{"compound": "Sr5CaAg4Hg2", "space_group": "C2/m, monoclinic", "system": "cell parameters taken from Sr5CaAg4Zn2", "method": "PET-OMat-S (machine-learned potential)", "lowest optical phonon at the zone centre (negative if imaginary) [cm⁻¹]": 24.66}
{"compound": "Zr3SiC", "space_group": "Pm-3m", "method": "DFT (r2SCAN)", "lowest optical phonon at the zone centre (negative if imaginary) [cm⁻¹]": -60.92}
{"compound": "β-Sn", "space_group": "I4_1/amd, tetragonal", "system": "+1% axial strain in the [100] direction", "method": "GFN1-xTB (tight binding)", "remark": "doubtful", "lowest optical phonon at the zone centre (negative if imaginary) [cm⁻¹]": 99.95}
{"compound": "ScV3O6", "space_group": "R3, rhombohedral", "method": "MACE-MPA-0 (machine-learned potential)", "lowest optical phonon at the zone centre (negative if imaginary) [cm⁻¹]": 173.4}
{"compound": "TaTiNi2Ge4", "space_group": "P4mm, tetragonal", "system": "at 10 GPa", "method": "DFT-PBEsol", "lowest optical phonon at the zone centre (negative if imaginary) [cm⁻¹]": 111.2}
{"compound": "Na2SrSiO4", "space_group": "I-42m, tetragonal", "method": "DFT-PBEsol", "lowest optical phonon at the zone centre (negative if imaginary) [cm⁻¹]": 76.24, "mean electronic relative permittivity": 2.949, "long-wavelength refractive index (mean over directions)": 1.717, "birefringence (extraordinary less ordinary index)": 0.059}
{"compound": "Sr2AlIn3", "space_group": "Cm, monoclinic", "method": "DFT-PBEsol", "lowest optical phonon at the zone centre (negative if imaginary) [cm⁻¹]": 66.88, "electron-phonon coupling constant λ": 0.293, "electrons' mean free path at 300 K [nm]": 9.963}
{"compound": "WO2", "space_group": "Fm-3m, cubic", "system": "-0.5% (001) biaxial strain", "method": "PET-MAD-S 1.6 (machine-learned potential)", "lowest optical phonon at the zone centre (negative if imaginary) [cm⁻¹]": 414.0}
{"compound": "Zr2PdAu", "space_group": "P4/mmm, tetragonal", "method": "EAM (force field)", "lowest optical phonon at the zone centre (negative if imaginary) [cm⁻¹]": 77.76}
{"compound": "KRbSrZn2Se4", "space_group": "Cm, monoclinic", "method": "DFT-PBEsol", "lowest optical phonon at the zone centre (negative if imaginary) [cm⁻¹]": 48.10, "mean electronic relative permittivity": 5.083, "long-wavelength refractive index (mean over directions)": 2.255}
{"compound": "BaMgSnSe4", "space_group": "P4/nbm, tetragonal", "method": "DFT-PBEsol", "lowest optical phonon at the zone centre (negative if imaginary) [cm⁻¹]": 33.63, "mean electronic relative permittivity": 5.781, "long-wavelength refractive index (mean over directions)": 2.404, "birefringence (extraordinary less ordinary index)": 0.065}
{"compound": "Y6Ge3Se2S", "space_group": "C2/m", "system": "+0.75% biaxial strain in the (001) plane", "method": "DFT-PBEsol", "lowest optical phonon at the zone centre (negative if imaginary) [cm⁻¹]": 97.18}
{"compound": "Cs4OI2", "space_group": "I4/mmm, tetragonal", "method": "DFT (r2SCAN)", "lowest optical phonon at the zone centre (negative if imaginary) [cm⁻¹]": 29.83}
{"compound": "KAcPb2Se4", "space_group": "I4/mmm, tetragonal", "method": "DFT-PBEsol", "lowest optical phonon at the zone centre (negative if imaginary) [cm⁻¹]": -27.45}
{"compound": "In3AlP3Sb", "space_group": "R3m, rhombohedral", "system": "sheared by +3.38% between the [0001] and [11-20] axes", "method": "DFT (r2SCAN)", "lowest optical phonon at the zone centre (negative if imaginary) [cm⁻¹]": 34.27}
{"compound": "Ti4C3N", "space_group": "Pm-3m, cubic", "method": "DFT-PBEsol", "lowest optical phonon at the zone centre (negative if imaginary) [cm⁻¹]": 296.2, "electron-phonon coupling constant λ": 0.357, "electrons' mean free path at 300 K [nm]": 10.23}
{"compound": "VNb6In", "space_group": "Pm-3, cubic", "method": "SOGGA11", "lowest optical phonon at the zone centre (negative if imaginary) [cm⁻¹]": 92.35}
{"compound": "In2PbF4", "space_group": "I4/mmm", "method": "rVV10", "lowest optical phonon at the zone centre (negative if imaginary) [cm⁻¹]": 55.45}
{"compound": "LiLa2NbO6", "space_group": "P21/c", "method": "PET-OMAD-S+D3(BJ) (machine-learned potential)", "lowest optical phonon at the zone centre (negative if imaginary) [cm⁻¹]": 78.02}
{"compound": "RbSc2Cl7", "space_group": "Cmmm", "system": "+3% biaxial strain in the (001) plane, other dimensions held", "method": "DFT (r2SCAN)", "lowest optical phonon at the zone centre (negative if imaginary) [cm⁻¹]": 33.78, "mean electronic relative permittivity": 3.366, "long-wavelength refractive index (mean over directions)": 1.835}
{"compound": "CoPt3O6", "space_group": "Cmmm, orthorhombic", "method": "DFT-PBEsol", "remark": "not the ground state", "lowest optical phonon at the zone centre (negative if imaginary) [cm⁻¹]": 107.5}
{"compound": "ZnPbAs2", "space_group": "R3m, rhombohedral", "method": "PET-OMat-S (machine-learned potential)", "remark": "metallic, and in good metals electrons carry most of the heat; the lattice part leaves out scattering by electrons, so may be too high", "lowest optical phonon at the zone centre (negative if imaginary) [cm⁻¹]": 33.05, "mean lattice thermal conductivity at 300 K [W/(m K)]": 6.702, "lattice thermal conductivity across the c axis at 300 K [W/(m K)]": 8.108, "lattice thermal conductivity along the c axis at 300 K [W/(m K)]": 3.889, "mean lattice thermal conductivity at 300 K with a single isotope of each element [W/(m K)]": 6.772}
{"compound": "Cu2InGaSe2Te2", "space_group": "C2, monoclinic", "system": "biaxially strained by +3% in the (001) plane, cell otherwise fixed", "method": "DFT-PBEsol", "lowest optical phonon at the zone centre (negative if imaginary) [cm⁻¹]": 56.53}
{"compound": "MnRu2As", "space_group": "Fm-3m, cubic", "method": "HISS", "lowest optical phonon at the zone centre (negative if imaginary) [cm⁻¹]": 184.9}